A random atom in amorphous InGaZnO4 (defect-free) was studied in HSE06 ΔSCF on r2SCAN geometries (remark: not checked against measurements; a learned potential made the glass), where its mean shift in O 1s core-electron binding energy (ΔCEBE) across the 7 sites whose first coordination shell is 1 In, 1 Ga and 2 Zn, measured from the O average in the defect-free film equals 0.02 eV, its Zn 2p core-level shift (CLS) averaged over 16 sites and referenced to the mean Zn binding energy in the defect-free film equals -0.09 eV, its Zn 2p chemical shift with respect to the average Zn 2p binding energy in the defect-free film, lowest of 16 sites equals -0.53 eV, its Zn 2p chemical shift with respect to the average Zn 2p binding energy in the defect-free film, highest of 16 sites equals 0.63 eV, its Zn 2p XPS BE shift variability between sites (1 SD, n = 16) equals 0.33 eV and its site-averaged Zn 2p CLS in 4-fold oxygen coordination (10 sites, site BE minus mean Zn BE in the defect-free film) equals -0.08 eV.